* (111) L12 Cu3Zn surface, 8.4 Å film: AM05 work function 4.80 eV